Crystal	Space group	System	Functional	Remark	Result
4H-CSi	P6$_3$mc, #186	pair made of antisite C on the Si sublattice and interstitial H, 4H phase, q = -1, Si lattice site with 4 Si–C distances of 1.88–1.89 Å	r²SCAN	-	Bader charge of one C atom 0.6 Å from the defect center -0.15 e; average net Bader charge of 3 carbon atoms at a distance of 1.8 Å from the defect centre -2.04 e; Bader charge of one C atom 2.1 Å from the defect center -2.57 e; average Bader charge of 3 Si atoms 3.0 Å from the defect center (lower-valued of 2 types at that distance) 2.70 e; mean net Bader charge of 3 silicon atoms located 3.0 Å from the center of the defect (algebraically higher of 2 site types there) 2.76 e; Bader charge of one C atom 3.1 Å from the defect center -2.73 e
bare, unpassivated (001) surface of the C54 polymorph of TiSi$_2$	-	C atom (bonded to H, 2 C and Co, and to Ti of the surface; C-C 1.45 Å, C-Co 2.00 Å, C-surface Ti 2.45 Å) of intact adsorbed CoCp2, θ = 0.64 nm⁻²	r2SCAN on r2SCAN+rVV10 geometries	the thin slab distorts; the surface is metastable, as it has a lower form; partly dissociated, with a bond stretched by over 18%	Bader effective charge of carbon in the ground state -0.32 e; final-state Bader charge of C, including the core-hole charge -1.25 e; Bader electron gain ΔN of the adsorbate in response to core ionization (overestimates the transferred charge) 0.68
hydroxylated monoclinic HfO$_2$($\bar{1}$11) surface (2.3 terminal OH/nm², 2.3 bridging OH/nm²)	-	C atom (in C7H12HfNO; bonded to 3 H and N; one of 2 alike) of the adsorbed product of the step O-Hf(C5H5)(NMe2)2* + H2O → O-Hf(C5H5)(NMe2)(OH)* + HNMe2 (earlier: HfCp(NMe2)3 binds at O-H and loses NMe2 as HNMe2), θ = 0.76 nm⁻²	r2SCAN on r2SCAN+rVV10 geometries	the product may have lower forms	Bader effective charge of carbon in the ground state 0.21 e; final-state Bader charge of C, including the core-hole charge -0.83 e; Bader electron gain ΔN of the adsorbate in response to core ionization (overestimates the transferred charge) 0.17
Ru(0001) slab with an ordered (2×2) overlayer of O adatoms in threefold hcp positions (¼ monolayer)	-	C atom (bonded to 3 H, and to Ru of the surface) of intact adsorbed AlMe3, θ = 0.99 nm⁻²	r2SCAN on r2SCAN+rVV10 geometries	partly dissociated, with a bond stretched by over 18%; at best metastable, as a reacted form is lower	Bader effective charge of carbon in the ground state -0.41 e; final-state Bader charge of C, including the core-hole charge -1.20 e; Bader electron gain ΔN of the adsorbate in response to core ionization (overestimates the transferred charge) 0.62
(2×1)-reconstructed Si(100) surface with one Si–OH and one Si–H per dimer, all Si–OH on the same side of the row	-	C atom (in C11H24N3Zr; bonded to H, 2 C and Zr; one of 5 alike) of reacted ZrCp(NMe2)3 (turned into C11H24N3Zr (with H from the slab, on O)), θ = 0.85 nm⁻²	r2SCAN on r2SCAN+rVV10 geometries	other products may be lower	Bader effective charge of carbon in the ground state -0.10 e; final-state Bader charge of C, including the core-hole charge -1.27 e; Bader electron gain ΔN of the adsorbate in response to core ionization (overestimates the transferred charge) 0.13; spread of the C 1s initial-state shifts across like atoms (highest minus lowest) 0.13 eV
bare NiAl(110) surface	-	C atom (bonded to 3 H and N; one of 6 alike) of intact adsorbed SiH(NMe2)3, θ = 1.08 nm⁻²	r2SCAN on r2SCAN+rVV10 geometries	at best metastable, as a reacted form is lower	Bader effective charge of carbon in the ground state 0.27 e; spread of the C 1s initial-state shifts across like atoms (highest minus lowest) 0.41 eV
Ir(111), with a quarter layer of O in fcc hollows (2×2)	-	C atom (bonded to 3 C and Ru; one of 2 alike) of intact adsorbed Ru(EtCp)2, coverage 0.98 per nm²	r2SCAN on r2SCAN+rVV10 geometries	partly dissociated, with a bond stretched by over 18%; the hole is probably overscreened in this small cell	final-state Bader charge of C, including the core-hole charge -1.19 e; Bader electron gain ΔN of the adsorbate in response to core ionization (overestimates the transferred charge) 0.49
gaseous isopropoxodimethylaluminium (AlMe2(OiPr))	-	C atom (bonded to 3 H and C; one of 2 alike), one molecule in free space	r2SCAN on r2SCAN+rVV10 geometries	-	Bader effective charge of carbon in the ground state 0.01 e; final-state Bader charge of C, including the core-hole charge -1.12 e
a-SiO$_2$ with OH coverage of 4.1 nm⁻²	-	C atom (bonded to H, C and N; one of 2 alike) of intact adsorbed 1,3-dimethylimidazol-2-ylidene, θ = 0.69 nm⁻²	r2SCAN on r2SCAN+rVV10 geometries	one small patch, and a learned potential made the glass; the surface is metastable, as it has a lower form; at best metastable, as a reacted form is lower	Bader effective charge of carbon in the ground state 0.39 e; final-state Bader charge of C, including the core-hole charge -0.78 e; Bader electron gain ΔN of the adsorbate in response to core ionization (overestimates the transferred charge) 0.11
bare RuAl(110) surface	-	C atom (bonded to H and 2 C, and to Ru of the surface; one of 2 alike) of intact adsorbed Pt(MeCp)Me3, θ = 1.00 nm⁻²	r2SCAN on r2SCAN+rVV10 geometries	partly dissociated, with a bond stretched by over 18%; at best metastable, as a reacted form is lower	Bader effective charge of carbon in the ground state -0.11 e; final-state Bader charge of C, including the core-hole charge -1.13 e; Bader electron gain ΔN of the adsorbate in response to core ionization (overestimates the transferred charge) 0.87; spread of the C 1s initial-state shifts across like atoms (highest minus lowest) 0.11 eV
CoSi$_2$(111) without adsorbates, its outer trilayer consisting of one Co plane between two Si planes	-	C atom (bonded to 3 H and C; one of 2 alike) of intact adsorbed HNEt2, θ = 0.91 nm⁻²	r2SCAN on r2SCAN+rVV10 geometries	-	Bader effective charge of carbon in the ground state 0.03 e; spread of the C 1s initial-state shifts across like atoms (highest minus lowest) 0.19 eV
clean Si$_{0.5}$Ge$_{0.5}$(100)-p(2×2) with buckled dimers	-	C atom (bonded to H and 2 C) of intact adsorbed hexafluoroacetylacetone (enol), θ = 0.82 nm⁻²	r2SCAN on r2SCAN+rVV10 geometries	one random arrangement of the alloy; less sure, as electrons probably drifted into a level that the hole pulls down	final-state Bader charge of C, including the core-hole charge -1.21 e; Bader electron gain ΔN of the adsorbate in response to core ionization (overestimates the transferred charge) 0.32